Simulation summary

Au$_{6}$Sn$_{2}$BiSb$_{3}$ [Amm2] by r²SCAN → bulk modulus 81 GPa
Pd$_{3}$Ag$_{4}$ [Immm] by EAM (force field) → bulk modulus 133 GPa
Al$_{5}$N$_{2}$PSb$_{2}$ [Imm2] by SevenNet-l3i5 (machine-learned potential) → bulk modulus 60 GPa
K$_{2}$AcBiTe$_{4}$ [P2/m] by MACE-MPA-0 (machine-learned potential) → bulk modulus 24 GPa